{"compound": "PaF4", "space_group": "P-421c", "method": "DFT-r2SCAN", "m_e* in the ab plane [m_0]": 24, "electron m* (∥ c) [m_0]": 7.3}
{"compound": "C18H22I2N2O7", "space_group": "C2", "method": "r²SCAN+rVV10", "effective mass m_n* for electrons 27° away from the c axis [m_0]": 4.4, "electron effective mass m_e* along the b direction [m_0]": 6.3, "effective mass of electrons in the [101] direction [m_0]": 18}
{"compound": "LaNiB3O7", "space_group": "Cmme", "method": "r²SCAN+U", "electron m* (∥ c) [m_0]": 4.0, "electron effective mass along the a axis [m_0]": 9.8, "electron effective mass m_e* along the b direction [m_0]": 18}
{"compound": "KH4Cl5", "space_group": "I41/a", "method": "DFT-r2SCAN", "m_e* in the ab plane [m_0]": 0.50, "electron m* (∥ c) [m_0]": 0.54}
{"compound": "C12H15ClN2O5", "space_group": "P-1", "method": "r²SCAN+rVV10", "electron effective mass along a direction 15° from [1−1−1] [m_0]": 15, "effective electron mass at 22° to the a direction [m_0]": 20}
{"compound": "Cu2MnGeS4", "space_group": "I-42m", "method": "DFT-r2SCAN", "m_e* in the ab plane [m_0]": 0.46, "electron m* (∥ c) [m_0]": 0.62}
{"compound": "Cs2NaTi3F12", "space_group": "R-3m", "method": "r²SCAN+U", "m_e* in the ab plane [m_0]": 9.3, "electron m* (∥ c) [m_0]": 34}
{"compound": "CsRbCuAs", "space_group": "Ama2", "method": "r²SCAN+rVV10", "electron effective mass m_e* along the b direction [m_0]": 0.44, "electron effective mass along the a axis [m_0]": 0.50, "electron m* (∥ c) [m_0]": 0.59}
{"compound": "schaurteite (Ca3Ge(SO4)2(OH)6·3H2O)", "method": "DFT-r2SCAN", "m_e* in the ab plane [m_0]": 0.57, "electron m* (∥ c) [m_0]": 0.52}
{"compound": "C18H14Cl2PdS2", "space_group": "P-1", "method": "r²SCAN+rVV10", "electron effective mass along a direction 9° from [101] [m_0]": 11, "electron effective mass along a direction 17° from [1−1−1] [m_0]": 19, "electron effective mass along a direction 11° from [11−1] [m_0]": 40}
{"compound": "RbMoF4", "space_group": "P21/c", "method": "r²SCAN+U", "electron effective mass m_e* along the b direction [m_0]": 0.87, "electron m* (∥ c) [m_0]": 1.1}
{"compound": "BaMnBiF", "space_group": "P4/nmm", "method": "r²SCAN+rVV10", "m_e* in the ab plane [m_0]": 1.6, "electron m* (∥ c) [m_0]": 1.9}